[optB88-vdW//rev-vdW-DF2] loss of one Cl atom from adsorbed AlH3Cl to the Al/Sc-terminated Al3Sc(111) surface, leaving AlH3* and Cl* (remark: this method puts whole depositions too far uphill): ΔE of reaction with adsorbates at infinite separation = -0.34 eV
[r²SCAN] amorphous indium gallium oxide with an atomic In:Ga ratio of 3:1, O atom (bonded to 4 In; 3.85 Å from the defect) at an O vacancy (charge +2; the missing O was bonded to 2 In and 2 Ga; nearest metals In at 2.2 Å, Ga at 2.4 Å, In at 2.5 Å, Ga at 2.6 Å and Ga at 3.4 Å) (remark: such values missed their lab check; a learned potential made the glass; includes a lasting rearrangement of the glass): C_Q(¹⁷O) = -1.49 MHz, quadrupolar asymmetry = 0.73
[GGA-PBEsol] cubic tantalum metal (Ta) (Im-3m, cubic), Mn_{Ta} defect (remark: this method missed its lab check): principal value of the isotropic elastic dipole tensor, P (positive = expansive) = -9.3 eV
[r²SCAN + T-matrix and Boltzmann transport] silicon (Si), Zn_{i} defect, defect charge +1, spin moment 1 μ_B, 1×10²⁰ defects per cm³, phonon-electron scattering not included (remark: this method missed its lab check on dopants that give free carriers; leaves out scattering by the defect's spin or reorientation): 300 K lattice thermal conductivity with phonon MFPs boundary-limited to 20 nm = 13.4 W/mK, 300 K lattice thermal conductivity with phonon MFPs boundary-limited to 100 nm = 25.5 W/mK, 300 K lattice thermal conductivity with phonon MFPs boundary-limited to 1000 nm = 39.5 W/mK
[r²SCAN] zircon-type hafnium orthosilicate, (F_{O} + H_{i}) complex, charge 0, C1 symmetry, local vibrational mode: the 4th highest of 4, a bend or wag of H across its bond to Si, in a phonon gap: fraction of the mode's kinetic energy localized on the defect's H atom = 0.62, fractional contribution of a nearby oxygen atom to the kinetic energy of the mode (greater of 2 such contributions) = 0.10, kinetic energy fraction of the mode localized on a Si neighbor at 1.45 Å from the defect H = 0.08, fraction of the mode's kinetic energy on a nearby O atom (smaller contribution of 2 such atoms) = 0.07, squared amplitude of the normalised mass-weighted eigenvector on one O atom at a distance of 2.52 Å from the defect F = 0.04, angle between the c axis and the displacement of the defect H atom = 42 °
[ωB97M-V//ωB97X-D3(BJ)] the gas-phase dissociative ionization e⁻ + WSF → WF + S⁺ + 2 e⁻ (remark: not checked against measurements): thermodynamic threshold (T = 0 K) = 15.97 eV
[ωB97M-V//ωB97X-D3(BJ)] gas-phase dissociative ionization e⁻ + ZnMe(iBu) → ZnMe⁺ + iBu + 2 e⁻ (remark: not checked against measurements): thermodynamic threshold (T = 0 K) = 10.25 eV
[ωB97X-D3(BJ)] gaseous GaCl2(NSi2H6), name: dichloro(disilylamido)gallium: Ga partial atomic charge (Hirshfeld) = 0.57 e, Hirshfeld atomic charge of each Cl = -0.18 e, Hirshfeld charge on the disilylamido ligand = -0.21 e
[r²SCAN+rVV10//rev-vdW-DF2] star-C4 adsorbed on Al-terminated RuAl(100), star-C4: three bare carbon atoms around a fourth (remark: the same calculation in rev-vdW-DF2 missed its lab check; some starts fell apart, so it may be short-lived): reaction energy of formation from gaseous CH4 and gaseous H2 = 11.06 eV
[rev-vdW-DF2] reaction [CH3][N]1[SiH]2[N]([CH3])[C]12[CH3]* → cyclo[C(CH3)(NCH3)N(CH3)SiH]* on Ir(111) (remark: this method missed its lab check; it probably has a faster way to split; further bonds break past the saddle; the top lies below the separated reactants or products): apparent activation energy relative to the gas-phase reactant = -3.62 eV
[r²SCAN] charge-compensated Nd-doped tetragonal ZrO2 (P42/nmc) with Nd on 6.25% of cation sites and vacancies on 1.56% of O sites, in-plane cell vectors of the polar phase's (111) plane scaled by 0% biaxial strain, own orientation of lowest energy, one special quasi-random Zr30Nd2O63 cell (remark: not checked against measurements; the tetragonal cell is distorted, and is tetragonal only on average): smallest pseudocubic lattice constant = 5.126 Å, b_pc (a_pc ≤ b_pc ≤ c_pc) = 5.152 Å, longest pseudocubic axis = 5.222 Å
[r²SCAN] zinc-blende InP (F-43m), N on P's site next to a vacancy of P, charge +3, Cs symmetry, local vibrational mode: the highest of 3, mainly a stretch of In-N: fraction of the mode's kinetic energy localized on the defect's N atom = 0.94, squared amplitude of the normalised mass-weighted eigenvector on one In atom at a distance of 2.16 Å from the defect N = 0.04, angular deviation from ⟨111⟩ of the motion of the nitrogen atom in the defect = 23 °
[ωB97M-V//r²SCAN+rVV10] non-crystalline HfF4, reaction Hf* + F* + HNMe2(g) → Hf(NMe2)* + HF(g) at a top Hf atom (originally bonded to 6 F), surface unit cell of 1.39 nm² (remark: not checked against measurements; one site of one small amorphous model): reaction energy of the ligand's uptake = 0.77 eV
[ωB97M-V/C-PCM//B3LYP-D4] aqueous Si–O hydrolysis (cluster: Si(OSiH3)F2-OSiH3, model for: SiO2, reagent: H2O, assisting species: HF), 1 M etchant, 3 more waters treated explicitly, associative channel (remark: this method missed its lab check): ΔG(separated reactants → adduct Int4) at 25 °C = 61.4 kJ/mol, fourth transition-state free energy with respect to infinitely separated reactants (silicon–oxygen bond cleavage, 25 °C) = 68.2 kJ/mol, free energy of the product complex with respect to the isolated reactants at 25 °C = 51.9 kJ/mol
[rev-vdW-DF2] lone rhenium atom on a free-standing one-layer 1H-TaS2 membrane with one missing S atom in the top face, adatom binding site reached from the lower side: Bader charge of Re = 0.17 e, local magnetic moment on the Re atom from Hirshfeld partitioning = 0.00 μB, total spin magnetic moment = 0 μB, shortest rhenium–sulfur distance = 2.40 Å, shortest rhenium–tantalum distance = 2.51 Å
[rev-vdW-DF2] HfO2(-111) (monoclinic, hydroxylated, terminal OH 2.3/nm², bridging OH 2.3/nm²), band of the antisymmetric C-H stretch of CH3 bonded to Si (mixed with the antisymmetric C-H stretch of CH3 bonded to N; 5 modes per cell) at the reacting site after the step O-H* + SiMe2(NMe2)2 → O-SiMe2(NMe2)* + HNMe2, 1.3 nm² supercell (remark: such values missed their lab check in r2SCAN+rVV10; the product may have lower forms): mean harmonic wavenumber weighted by IR intensity = 3002 cm^-1